Simulation summary

crystal; case; theory; remark; equilibrium length of the product's new Zn-F bond [angstrom]
fluorinated wz-ZnO(0001), 5.6 bridging F/nm²; etch step *ZnF + HF(g) → *ZnF-F + H (on 1 O), where F is shared with Zn and Zn (HF splitting its H-F bond), at a site with one Zn that starts bonded to O at 1.93, O at 1.93, O at 1.94 and F at 2.07 Å, 1.08 nm² cell; r2SCAN+rVV10; the polar slab has an unscreened field; 2.12